{"formula": "gas-phase dissociation TiCl3(NHtBu) → TiCl2(NHtBu) + Cl", "xc": "B2GP-PLYP-D3(BJ)//ωB97X-D3(BJ)", "remark": "not checked against measurements", "energy required to break the bond at T = 0 K [eV]": 4.29}